DFT results

Within r2SCAN meta-GGA, monoclinic N4NbO4Ta3 in Cm, no. 8 (biaxially strained by +2% in the (001) plane) (remark: doubtful) is found to have a harmonic mean of the directional hole effective masses of 2.024 m0 and a strain energy per atom of 15.07 meV per atom. GeHfO4 in P21 was studied in DFT (PBE) (remark: doubtful), where its harmonic mean of the directional hole effective masses equals 3.064 m0. Al8As7Sb in Pm (+1.2% uniaxial strain along [010]) was studied in TPSS, where its harmonic mean of the directional hole effective masses equals 0.316 m0. rhombohedral Cd3Cu2P10 in R3m, no. 160 (uniaxial [1-100] strain of +1%) was studied in DFT (PBEsol), where its harmonic mean of the directional hole effective masses equals 0.304 m0, its strain energy per atom equals 0.713 meV per atom and its uniaxial tensile stress (negative in compression) equals 1.259 GPa. Within PBE+D3(BJ), rhombohedral AgFLuN in R3m, no. 160 (remark: doubtful) is found to have a harmonic mean of the directional hole effective masses of 3.382 m0. Within revPBE, a two-dimensional (2D) nanosheet of PtS2Se2Zr (uniaxially strained in-plane by +3%, normal to a shortest lattice vector) (remark: doubtful) is found to have a harmonic mean of the directional hole effective masses of 0.365 m0. Within GLLB-SC, trigonal C8Si7Ti in P3m1, no. 156 is found to have a harmonic mean of the directional hole effective masses of 0.831 m0. Within PBE+D3(BJ), orthorhombic MoS8W3 in Imm2, no. 44 (biaxially strained by -1.6% in the (001) plane) is found to have a harmonic mean of the directional hole effective masses of 0.620 m0, a strain energy per atom of 5.042 meV per atom and a mean in-plane stress σ∥ (positive = tensile) of -2.849 GPa. Within SCAN, hexagonal AlInO6Sc2 in P-6m2, no. 187 is found to have a harmonic mean of the directional hole effective masses of 1.409 m0. Within DFT (PBEsol), monoclinic GeN4Pb2Zr in Cm, no. 8 is found to have a harmonic mean of the directional hole effective masses of 0.808 m0. Pb8S3Se5 in Pm (-1.6% biaxial strain in the (001) plane) was studied in optB88-vdW (remark: doubtful), where its harmonic mean of the directional hole effective masses equals 0.144 m0. Within DFT-LDA, Nb2O5 in Pmm2 is found to have a harmonic mean of the directional hole effective masses of 1.902 m0. Within DFT (PBEsol), In2AlN3 in Cmc21 (+2.25% biaxial strain in the (100) plane) is found to have a harmonic mean of the directional hole effective masses of 0.191 m0, a strain energy per atom of 12.03 meV per atom and a mean in-plane stress σ∥ (positive = tensile) of 6.467 GPa. monoclinic GeN8Si3Sn2 in Pm, no. 6 was studied in DFT (PBEsol) (remark: doubtful), where its harmonic mean of the directional hole effective masses equals 1.796 m0. rhombohedral Cd3Mg2S4Se in R3m, no. 160 was studied in r2SCAN meta-GGA, where its harmonic mean of the directional hole effective masses equals 0.485 m0. hexagonal BN (uniaxial [1-100] strain of -0.8%) was studied in GFN1-xTB (tight binding) (remark: doubtful), where its harmonic mean of the directional hole effective masses equals 1.243 m0. tetragonal AlBiLu2O6 in I4/m, no. 87 was studied in DFT (PBEsol) (remark: doubtful), where its harmonic mean of the directional hole effective masses equals 2.700 m0. Within DFT (PBEsol), orthorhombic K2O2Zn in Immm, no. 71 (remark: doubtful) is found to have a harmonic mean of the directional hole effective masses of 1.728 m0. Within DFT (PBEsol), vacancy-ordered double perovskite Br6PtRb2 (with the lattice vectors of K2PtBr6) (remark: doubtful) is found to have a harmonic mean of the directional hole effective masses of 0.949 m0. orthorhombic Hf2Mg3O7 in Cmc2_1, no. 36 (biaxially strained by +3% in the (001) plane) was studied in DFT (PBEsol), where its harmonic mean of the directional hole effective masses equals 0.880 m0, its strain energy per atom equals 16.42 meV per atom and its mean in-plane stress σ∥ (positive = tensile) equals 7.652 GPa. Within DFT-LDA, Ge2In2O5 in P-3m1 (on the lattice of Ge2Ga2O5) is found to have a harmonic mean of the directional hole effective masses of 0.710 m0. Within DFT (PBEsol), tetragonal Ge3SSeTe in I4mm, no. 107 (remark: doubtful: the gap is so narrow that the bands may be inverted) is found to have a harmonic mean of the directional hole effective masses of 0.121 m0. Within RPBE, monoclinic HgMg5O6 in P2/m, no. 10 is found to have a harmonic mean of the directional hole effective masses of 1.164 m0. Within DFT-LDA, rhombohedral BeS2Zn in R3m, no. 160 ((0001)-plane biaxial strain: +3%, cell clamped out of plane) is found to have a harmonic mean of the directional hole effective masses of 0.473 m0. B1 CaSe (uniaxial [110] strain of -0.75%) was studied in SCAN, where its harmonic mean of the directional hole effective masses equals 0.426 m0, its strain energy per atom equals 0.453 meV per atom and its uniaxial tensile stress (negative in compression) equals -0.739 GPa. monoclinic Al2AsGa2P3 in Cm, no. 8 was studied in r2SCAN meta-GGA, where its harmonic mean of the directional hole effective masses equals 0.323 m0. Within MS2, cubic CaO3Zr (remark: doubtful) is found to have a harmonic mean of the directional hole effective masses of 1.295 m0. orthorhombic AsF8Ta in Cmmm, no. 65 (under an applied pressure of 0.5 GPa) was studied in PBE+D3(BJ) (remark: doubtful), where its harmonic mean of the directional hole effective masses equals 2.597 m0. orthorhombic GeN2Sn in Ima2, no. 46 (biaxially strained by +1% in the (001) plane) was studied in PW91, where its harmonic mean of the directional hole effective masses equals 0.627 m0, its strain energy per atom equals 1.915 meV per atom and its mean in-plane stress σ∥ (positive = tensile) equals 2.010 GPa. Al2Ga4P3As3 in P1 (-2% uniaxial strain along [010]) was studied in DFT (PBEsol), where its harmonic mean of the directional hole effective masses equals 0.196 m0, its strain energy per atom equals 3.272 meV per atom and its uniaxial tensile stress (negative in compression) equals -2.417 GPa. Within PBE+D3, rhombohedral Al3InO6 in R3, no. 146 is found to have a harmonic mean of the directional hole effective masses of 2.333 m0. Within DFT (PBEsol), LaGdO3 in P3m1 is found to have a harmonic mean of the directional hole effective masses of 1.248 m0 and a highest spin moment of any atom of 6.779 Bohr magnetons.